Computed values

Compound	Space group	Theory	Computed energy gap [eV]
tetragonal ordered Hf0.5Zr0.5Si0.5Ge0.5O4	I-4	HSE06@PBE	6.12
rhombohedral Pt3Se4S2	R3	PBE+D3(BJ)	0.00